With ωB97X-D3(BJ), we obtain for gaseous ScCl2(OtBu)⁻ (doublet, anion of: (tert-butoxo)dichloroscandium) a Hirshfeld charge on Sc of 0.22 e, a partial charge per Cl atom (Hirshfeld) of -0.42 e, a q_Hirshfeld(OtBu) of -0.39 e, an integrated spin density on the Sc atom (Hirshfeld partitioning) of 0.93, a Hirshfeld spin population per Cl atom of 0.02 and an OtBu Hirshfeld spin population of 0.03.